Computed values

We ran DFT (r2SCAN) on Al12Mo (#204) and found that its V/N is 16 Å³ per atom.

We ran DFT (r2SCAN) on AlHf3N (#63) and found that its net spin moment is 0.0 μB/atom.

We ran r²SCAN, from the optical spectrum on Ti2Hf2N3 (#12) and found that its ω_p,intra is 3.76 eV.

When Sc3InN2 (P63/mmc) is calculated with hybrid DFT (HSE06) (remark: without scattering by electrons; metallic, and in good metals electrons carry most of the heat; the lattice part leaves out scattering by electrons, so may be too high), the charge-carrier thermal conductivity LσT at 300 K calculated with r²SCAN is 41.00 W/m·K, the HSE06 lattice thermal conductivity in the a direction at 300 K from the phonon BTE is 16.89 W/m·K, the bb component of the lattice thermal conductivity tensor at 300 K (BTE with HSE06 force constants) is 16.89 W/m·K, the component of the lattice thermal conductivity tensor along c at 300 K (DFT-HSE06, BTE) is 7.75 W/m·K, the average isotopically pure lattice thermal conductivity at 300 K (BTE, HSE06) is 13.86 W/m·K and the κ_ph at 300 K along the most thermally conductive direction, from the BTE at the HSE06 level is 16.89 W/m·K.

We ran hybrid DFT (HSE06) on Mn2SmO5 (#55) (remark: 4f levels left out) and found that its computed direct gap E_g^dir is 3.10 eV.

When WNa5O4N (#36) is calculated with the Bethe-Salpeter equation for an X-ray absorption spectrum (on r²SCAN's bands), the Bethe–Salpeter N 1s photoabsorption cross section at the lowest-energy peak is 4.73 Mb.

When CaNb3O6 (Immm) is calculated with hybrid DFT (HSE06) (remark: the magnetic order is undecided), the net spin moment is 0.0 μB/atom.

When zirconium monosulfide (ZrS) (#129) is calculated with r²SCAN, for the best-conducting or the mean polarisation, the lowest plasmon resonance energy (max-conductivity or avg. polarization) is 3.57 eV.

When C4N6 (#64) is calculated with r²SCAN+rVV10, the formation energy per atom is 0.7 eV per atom.

When GaFeBi2O6 (#1) is calculated with r²SCAN+U, the bulk elastic modulus is 84 GPa.

We ran DFT (r2SCAN) on CuMgS3 (C2/c) and found that its ρ is 3.16 g/cm3, its energy above the lowest-energy combination of other phases is 283 meV atom⁻¹ and its atomisation energy per atom is 3.40 eV per atom.

When Nb3TiC4 (#65) is calculated with DFT (r2SCAN), the ρ is 7.08 g/cm3, the energy above the lowest-energy combination of other phases is 2 meV atom⁻¹, the atomisation energy per atom is 7.54 eV per atom and the Fermi-level density of states is 0.36 per eV per atom.